{"compound": "Pa(SO4)2I", "space_group": "P-3m1", "method": "r2SCAN meta-GGA", "formation energy [eV per atom]": -1.83}
{"compound": "monoclinic lithium actinium plutonium telluride LiAcPuTe3", "space_group": "P21/m, No. 11", "method": "r2SCAN+rVV10", "formation energy [eV per atom]": -1.53}
{"compound": "tetragonal yttrium scandium tin nitride Y2Sc2Sn2N", "space_group": "I4/mmm, No. 139", "method": "r2SCAN meta-GGA", "formation energy [eV per atom]": -1.26}
{"compound": "ZnP4", "space_group": "P21/c", "method": "r2SCAN meta-GGA", "formation energy [eV per atom]": -0.15}
{"compound": "orthorhombic gold silicide AuSi", "space_group": "Cmcm, No. 63", "method": "r2SCAN meta-GGA", "formation energy [eV per atom]": -0.01}
{"compound": "monoclinic Pd-Au-In compound PdAu6In2", "space_group": "C2/m, No. 12", "method": "r2SCAN meta-GGA", "formation energy [eV per atom]": -0.20}
{"compound": "monoclinic Ba6As2PO", "space_group": "P21/c, No. 14", "method": "r2SCAN+rVV10", "formation energy [eV per atom]": -1.49}
{"compound": "monoclinic C8H10O5", "space_group": "P21, No. 4", "method": "r2SCAN+rVV10", "formation energy [eV per atom]": -0.40}
{"compound": "LiSr6Ru2O12", "space_group": "C2/m", "method": "r2SCAN meta-GGA", "formation energy [eV per atom]": -2.40}
{"compound": "orthorhombic Hg2PO3F", "space_group": "Ibam, No. 72", "method": "r2SCAN meta-GGA", "formation energy [eV per atom]": -1.67}
{"compound": "tetragonal lanthanum zirconium rhodium antimonide La2ZrRh4Sb3", "space_group": "P-4m2, No. 115", "method": "r2SCAN meta-GGA", "formation energy [eV per atom]": -0.98}
{"compound": "tetragonal Sr-Au-In-Al compound Sr2Au4In3Al", "space_group": "P-4m2, No. 115", "method": "r2SCAN meta-GGA", "formation energy [eV per atom]": -0.61}
{"compound": "GdRu4B4", "space_group": "I41/acd", "method": "r2SCAN meta-GGA", "formation energy [eV per atom]": -0.51}
{"compound": "orthorhombic Sr-Ca-Pd-Al compound SrCaPd2Al4", "space_group": "Amm2, No. 38", "method": "r2SCAN meta-GGA", "formation energy [eV per atom]": -0.67}
{"compound": "orthorhombic GaGeBr", "space_group": "Cmcm, No. 63", "method": "r2SCAN+rVV10", "formation energy [eV per atom]": -0.43}
{"compound": "trigonal scandium copper arsenide ScCu2As2", "space_group": "P-3m1, No. 164", "method": "r2SCAN meta-GGA", "formation energy [eV per atom]": -0.63}
{"compound": "hexagonal Zr-Mo compound Zr4Mo3", "space_group": "P6/mmm, No. 191", "method": "r2SCAN meta-GGA", "formation energy [eV per atom]": -0.04}
{"compound": "orthorhombic Ca-Y-Zn compound CaY5Zn6", "space_group": "Cmmm, No. 65", "method": "r2SCAN meta-GGA", "formation energy [eV per atom]": -0.36}
{"compound": "trigonal K3Tl(SeO4)2", "space_group": "P-3m1, No. 164", "method": "r2SCAN meta-GGA", "formation energy [eV per atom]": -1.35}
{"compound": "trigonal Ni-Ir-Zn compound Ni2IrZn3", "space_group": "P-3m1, No. 164", "method": "r2SCAN meta-GGA", "formation energy [eV per atom]": -0.25}
{"compound": "hexagonal Ba-Pt-Cu compound BaPtCu", "space_group": "P-6m2, No. 187", "method": "r2SCAN meta-GGA", "formation energy [eV per atom]": -0.51}
{"compound": "LaNi6As4", "space_group": "P-6m2", "method": "r2SCAN meta-GGA", "formation energy [eV per atom]": -0.46}
{"compound": "MnSbS3", "space_group": "Pnma", "method": "r2SCAN+rVV10", "formation energy [eV per atom]": -0.61}
{"compound": "monoclinic nickel titanium oxide NiTi2O5", "space_group": "C2/c, No. 15", "method": "r2SCAN+U", "formation energy [eV per atom]": -2.77}